clean W(110), MoOCl4 adsorbed on a full inhibitor layer of acetylacetone (enol) (bound by Hacac → C5H7O2* + ½ H2; 2.7 per nm²), less one molecule per cell,, 1.48 nm² cell by r2SCAN+rVV10 => shortest adsorbate–surface Mo–W distance (Mo of the adsorbate, W of the surface) 2.65 Å, shortest adsorbate–surface O–W distance (O of the adsorbate, W of the surface) 1.84 Å, elevation of the precursor's Mo above the highest non-hydrogen atom of the undisturbed layer -1.1 Å, total Bader charge of the adsorbed molecule -2.15 e